Computed values

Ga₂PAs [Cm] (+2% biaxial strain in the (010) plane) was studied in HLE17, where its calculated minimum direct energy gap equals 0.881 eV. In the lab, GaP0.5As0.5 (alloy, F-43m) shows a smallest direct gap of 2.04 eV (polycrystal, 1e+17 carriers per cm³, 300 K, electroreflectance).
WSSe [P3m1] (P3m1 order with 33% unlike pairs) was studied in RPA@r2SCAN, where its ΔE relative to the P3m1 ordered structure (13% unlike pairs) equals -1.201 meV per atom.
YZnPTe [R3̄m] was studied in MACE-MPA-0 (machine-learned potential) (remark: doubtful: it includes the strain energy of another functional's geometry), where its ΔE_f equals -0.89 eV atom⁻¹.
ScBr₂I [C2/m] was studied in HSE06+BSE, where its binding energy E_bind of the lowest momentum-direct exciton equals 1.158 eV, its energy of the lowest optically active exciton equals 2.800 eV and its refractive index at 589 nm including excitonic effects equals 2.357.
BaZrGeO₅ [C2/c] was studied in MACE-MPA-0 (machine-learned potential), where its bulk elastic modulus equals 104 GPa.
Within PBEsol+DMFT, Pb₂FeSbO₆ [Fm3̄m] (remark: not the ground state) is found to have a calculated band gap of 3.31 eV.
Within r2SCAN, Mn₂Ni₃Au₃ [Pmmm] is found to have a shear sound speed (polycrystalline) of 2.243 km s⁻¹ and a Debye temperature from elastic constants of 310.6 K.
Ca₈Co [Fm3̄m] (+1.5% uniaxial strain along [110], other dimensions held) was studied in PET-OMAD-S (machine-learned potential), where its strain energy per atom equals 1.013 meV per atom and its uniaxial normal stress (compression negative) equals 0.562 GPa.
Li2Ge2Se3 [C2/m] was studied in PBEsol, where its Debye temperature from elastic constants equals 234.7 K.
C2P4O4Se3 [C2/c] was studied in rVV10, where its calculated minimum direct energy gap equals 0.609 eV.
HfInSe₂ [R3̄m] was studied in SCAN (remark: doubtful: it includes the strain energy of another functional's geometry), where its ΔE_f equals -1.03 eV atom⁻¹.
Within PBEsol, LuCu2O4 [I41/a] (+2% uniaxial strain along [001], other dimensions held) is found to have a magnetic moment per atom of 0.12 μB/atom.
Ta5V4Co [P4/mmm] was studied in OFR2, where its average DOS within approximately ±0.2 eV of the Fermi level equals 1.301 states/eV per atom.
Hf5Pd3 [P4/mmm] was studied in r2SCAN, where its atomic volume equals 19.0 Å^3/atom.
Ca2AlNS2 [Cmc21] was studied in PET-MAD-S 1.6 (machine-learned potential), where its frequency of the lowest Γ-point optical mode (negative values denote imaginary frequencies) equals 103.0 cm-1.
Within LDA, CsRbPdSi₂ [P3m1] is found to have a m_e* of 0.24 mₑ.
FeNiAl2 [P4/mmm] was studied in HSE12s (remark: doubtful: differences from other cells or methods may come from unequal k-meshes, smearings or other settings; without LO-TO splitting), where its highest Γ-point phonon frequency equals 406 cm-1.
FeSCl₇ [P1] was studied in rev-vdW-DF2, where its maximum site-projected spin moment equals 3.684 μB.
Na2MnF6 [P-31m] was studied in HSE06, where its maximum site-projected spin moment equals 2.673 μB.
TiGaH₆ [R3̄m] was studied in PBEsol, where its ΔE_f equals 0.15 eV atom⁻¹.
Within HSE06+D3, InSbS₃ [Cmc2₁] is found to have a calculated minimum direct energy gap of 1.893 eV.
Within HSE06, Sr₂Nb₂O₇ [C2/m] is found to have a calculated band gap of 5.59 eV. In the lab, Sr2Nb2O7 (layered perovskite, Cmc21) shows a band gap of 3.9 eV.
Ti₂Pt₂InSb [I4̄2d] (+2.4% biaxial strain in the (001) plane, other dimensions held) was studied in r2SCAN, where its harmonic mean of the directional hole effective masses equals 0.799 mₑ, its strain energy per atom equals 21.27 meV per atom and its average in-plane stress (tensile positive) equals 6.962 GPa.
Ru₇Co [R3̄m] was studied in PBEsol, where its average DOS within approximately ±0.2 eV of the Fermi level equals 1.415 states/eV per atom, its spin polarization around the Fermi energy equals -9.53 % and its maximum site-projected spin moment equals 1.342 μB.
FeNi2 [Pnma] was studied in PBEsol+DMFT, where its max. long-lived d moment (PM state) equals 2.307 μB and its largest instantaneous d-electron local moment equals 2.618 μB.
Within HSE06, Ca₂ZnO₃ [P3̄m1] (on the lattice of Ca2CdO3) is found to have a calculated minimum direct energy gap of 4.090 eV.
Within PBEsol, Ag₃TeO₃F₃ [R3] is found to have a bulk elastic modulus of 48 GPa.
Hg₃CdSe₂Te₂ [R3m] was studied in BEEF-vdW, where its atomic volume equals 34.8 Å^3/atom.
Within r2SCAN, CrPt [P4/mmm] (-3% uniaxial strain along [001], other dimensions held) is found to have an average DOS within approximately ±0.4 eV of the Fermi level of 1.114 states/eV per atom, a maximum site-projected spin moment of 2.994 μB, a strain energy per atom of 13.08 meV per atom and a uniaxial normal stress (compression negative) of -10.17 GPa. When unstrained CrPt (CuAuI type, P4/mmm) is measured, the ordered moment is 2.24 μB (for Cr, 300 K, atomically ordered).
SnTe2 [P63mc] (-2% biaxial strain in the (0001) plane) was studied in r2SCAN+rVV10, where its a-axis lattice constant equals 4.074 Å, its lattice parameter c equals 13.31 Å, its theoretical density equals 6.487 g/cm3, its nearest-neighbor distance averaged over all atoms equals 2.947 Å, its minimum first-shell coordination distance d_min of Sn equals 2.946 Å and its first-shell Sn bond distance (max.) equals 2.951 Å.
Within SevenNet-0 (machine-learned potential), Ti₂Pd₂Co₂ZnAl [P4̄m2] is found to have a ΔE_f of -0.55 eV atom⁻¹.
Fe₅Al [C2/m] (spins ferromagnetic) was studied in r2SCAN (remark: doubtful), where its ΔE_f equals -0.11 eV atom⁻¹.